α-cristobalite SiO2 (101) with silanol number αOH = 4.9 nm⁻² (single silanols), N atom (in C8H26N4Zr; bonded to 2 C and Zr; one of 2 alike) of reacted Zr(NMe2)4 (turned into C8H26N4Zr (with H2 from the slab, on O)), coverage 0.61 per nm²; PBEsol ΔSCF on r²SCAN+rVV10 geometries (remark: not checked against measurements; other products may be lower); ΔBE(N 1s) relative to N bound to 2 C and Zr in Zr(NMe2)4(g): 0.55 eV
Si(111) with one H on each top Si atom, etch step (*Si)SiF3 + H2O2(g) → *Si(OH) + SiF3(OH)(g) (H2O2 breaking the last Si-Si back bond; once the site has reacted with 2 HF), 1.15 nm² cell; RPBE//r²SCAN+rVV10 (remark: r2SCAN+rVV10 missed its lab check on barriers; a lower path may exist); activation energy from the adsorbed state: 0.92 eV; apparent activation barrier relative to the separated reactants: 1.00 eV; transition-state energy relative to the adsorbed products: 5.96 eV; overall barrier including desorption (largest rise from any state to a later one): 1.00 eV
the reaction CH3* → CH2* + H* on Si/Ti-terminated C54-TiSi2(131) (axes a < b < c); harmonic transition-state theory on rev-vdW-DF2 (remark: this method missed its lab check on barriers); log10 of the forward rate constant in s⁻¹ at 200 °C: 5.5; log10 of the forward rate constant in s⁻¹ at 300 °C: 6.7; log10 of the forward rate constant in s⁻¹ at 400 °C: 7.6; log10(k_rev/s⁻¹) at 300 °C, per site at unit coverages: 5.9
HCN(a) → CN(a) + H(a) on the Al-terminated (110) face of Al3Ta; RPBE//rev-vdW-DF2 (remark: not checked against measurements); reaction energy E_rxn, non-interacting separate adsorbates: 0.37 eV
pristine Mo(110), surface Mo atom (bonded to H and 10 Mo, and to Ta of the adsorbate; 0.1 Å above the adsorbate-free surface's top heavy atom) beside intact adsorbed Ta(NMe2)5, coverage 0.89 per nm²; RPBE ΔSCF on r²SCAN+rVV10 geometries (remark: its lab check passed, but had no case like this; partly dissociated, with a bond stretched by over 18%; at best metastable, as a reacted form is lower); Mo 3d5/2 binding energy (referenced to the Fermi level, calibrated to one measured line): 227.74 eV; ΔBE(Mo 3d5/2) vs. the substrate peak: -0.16 eV
Ti(C6H6)* dissociation to Ti* + C6H6* over Al-terminated Al3Ti(110); RPBE//rev-vdW-DF2 (remark: the saddle has no imaginary mode on a rigid slab); barrier height from the adsorbed reactant to the transition state: 2.02 eV
amorphous InGaZnO4 of low density (5.53 g/cm³), O atom (bonded to 1 In, 1 Ga and 1 Zn; 2.75 Å from the defect) at an O vacancy (charge +2; the missing O was bonded to 2 In and 1 Zn; nearest metals In at 2.2 Å, In at 2.4 Å, Zn at 2.6 Å, Zn at 3.7 Å and Zn at 3.7 Å); LAK on r²SCAN geometries (remark: such values missed their lab check; a learned potential made the glass); nuclear quadrupole coupling constant C_Q of ¹⁷O: 5.11 MHz
gaseous TaHCl4, name: tetrachlorohydridotantalum; ωB97M-V without VV10//ωB97X-D3(BJ); μ: 0.41 D
reaction Si(SiH3)2(OH)-SiH3 + HF2⁻ (Si-Si cleavage, aqueous, Si cluster model), 6 further explicit waters, etchant at 1 mol/L, associative path; ωB97M-V/SMD//B3LYP-D4 (remark: this method missed its lab check); gas-phase electronic contribution to ΔG‡ at 25 °C: 14.5 kJ mol⁻¹; continuum solvation contribution to the Gibbs energy of activation at 25 °C: 25.8 kJ mol⁻¹; ZPE part of the Gibbs barrier (25 °C): -3.9 kJ mol⁻¹; thermal enthalpy contribution to the Gibbs free energy of activation at 25 °C: 3.6 kJ mol⁻¹; entropy term (-TΔS) of the free energy barrier at 25 °C: 44.8 kJ mol⁻¹
rutile TiO2 with 1 Al for Ti and 1 F for O in 8 formula units, lowest arrangement found, (110) film at 0% biaxial strain, space group Cm, the ideal rutile cell's axes a ≤ b; DFT (PBEsol) (remark: not checked against measurements; the cell is polar, so this may be a frozen ferroelectric's response; undoped rutile TiO2 comes out much too soft; includes local shifts around the defects); ionic polarisation (point-charge model, formal valences): 10.3 μC/cm²
isolated neutral Na–Rb atom pair, lowest electronic state found, positive if the Rb end is positive; scalar-relativistic r²SCAN; μ at 0.5 Å separation: 3.30 D; μ at 0.6 Å separation: 1.65 D; μ at 0.7 Å separation: 2.30 D; μ at 0.8 Å separation: 2.21 D; μ at 0.9 Å separation: 2.71 D; μ at 1 Å separation: 2.60 D
HfO2/SiO2/Si(001), O atom (bonded to 2 Si at 1.64 to 1.67 Å with an angle of 141°; 3.4 Å from the defect's centre; 1.0 Å into the amorphous SiO2 from the Si/SiO2 interface at the channel's upper face) at a Si dangling bond (backed by three Si) (charge 0; spin moment 1 μB; 0.6 Å into the Si from the Si/SiO2 interface at the channel's upper face) in a stack; hybrid DFT (HSE06) (remark: one small model of the interface); oxygen partial atomic charge (IAO scheme, ground state): -0.90 e